According to r²SCAN ΔSCF, the F–F complex (F(O)–F(O)) in monoclinic HfO2 (P2_1/c, #14) (charge -2, on the O site with 3 Hf at 2.04 to 2.14 Å, atom: F with 4 Hf at 2.25 to 2.67 Å, 1 F at 2.29 Å and 5 O at 2.49 to 2.71 Å, part of the defect) (remark: such values missed their lab check, which had only other elements) has a core-level F 1s binding-energy shift (relative to F on O's site at charge +1) of -1.68 eV, an initial-state part of the F 1s shift (relative to F on O's site at charge +1) of -1.31 eV and a final-state (screening) part of the F 1s shift (relative to F on O's site at charge +1) of -0.37 eV.

At the PBEsol ΔSCF on r²SCAN+rVV10 geometries level, a surface Zn atom (bonded to 3 O, and to As of the adsorbate; 1.6 Å below the adsorbate-free surface's top heavy atom) beside intact adsorbed AsH3 on clean amorphous InGaZnO4 surface (at a coverage of 0.86/nm²) (remark: its lab check passed, but had no case like this; one small patch, and a learned potential made the glass; its calibration, in a metal, may not carry over) shows a core-level Zn 2p3/2 binding energy (from the vacuum level of the adsorbate-free surface, calibrated to one measured line) of 1027.56 eV.

According to r²SCAN on r²SCAN+rVV10 geometries, one He atom in amorphous SiO2 of ordinary density, built by bond switching (at one cell's bottleneck, in a ring of 8 Si and 8 O atoms, centred 2.12 Å from the nearest atom of the undisturbed glass, closest contact He to O 2.34 Å) (remark: the same calculation in r2SCAN+rVV10 missed its lab check on average over such films; the glass is a bond-switching model) has a barrier to permeation (highest point of the easiest path through the glass, relative to the free gas) of 0.25 eV and a barrier to diffusion (highest point of the easiest path through the glass, relative to the lowest site) of 0.25 eV.

At the transition-state theory on rev-vdW-DF2//r²SCAN+rVV10 level, the reaction [C2H2N3]H* + HfCp(NMe2)3 → [C2H2N3]Hf(C5H5)(NMe2)2* + HNMe2 (HfCp(NMe2)3 = (cyclopentadienyl)tris(dimethylamido)hafnium) at a full inhibitor layer of 1,2,4-triazole (bound by triazole → C2H3N3*; 3.8 per nm²), less one molecule per cell, on clean Ru(0001) surface (10 Pa gas pressure, 1.57 nm² cell) (remark: not checked against measurements; the separated products may be too high; with estimated vibrations) shows a Arrhenius activation energy of desorption of the gaseous product (250 °C) of 1.04 eV and a log10 of the rate constant of desorption of the gaseous product in s⁻¹ (250 °C) of 8.9.

According to PBEsol (partly with r²SCAN force constants) + T-matrix and Boltzmann transport, I on Si's site in diamond cubic Si (Fd-3m) (charge +1, no free-carrier scattering) (remark: the same calculation in r2SCAN missed its lab check on dopants that give free carriers; rough, as its electronic state depends on the k-points) has a threshold defect concentration (lowering the lattice thermal conductivity at 300 K by 10%) of 1.6e+18 cm⁻³ and a threshold defect concentration (lowering the lattice thermal conductivity at 300 K by 50%) of 4e+19 cm⁻³.

According to PBEsol, Rh on Al's site in α-Al2O3 (R-3c) (neutral) has a distance from Rh to O (the 6 nearest O) of 2.01 Å and a stretching force constant between Rh and O (the 6 nearest O) of 12.3 eV/Å².

At the transition-state theory on optB88-vdW//r²SCAN+rVV10 level, the reaction GaMe3 → GaMe2* + Me* (GaMe3 = trimethylgallium) at a full inhibitor layer of (dimethylamino)trimethylsilane (bound by SiMe3(NMe2) → SiC5H14N* + ½ H2; 2.0 per nm²) on clean Mo(110) surface (10 Pa gas pressure, 1.54 nm² cell) (remark: not checked against measurements; from a constrained structure, not a true saddle; the inhibitors move aside, over an unknown barrier; the top may be a constrained point on the way into the layer; with estimated vibrations) shows a Arrhenius activation energy of the reaction from the adsorbed state (250 °C) of 0.13 eV, a log10 of the rate constant of the reaction from the adsorbed state in s⁻¹ (250 °C) of 10.8, a log10 of the reverse rate constant in s⁻¹ (250 °C) of 1.5 and a log10 of the forward rate per site in s⁻¹, ignoring the reverse reaction (250 °C) of 2.9.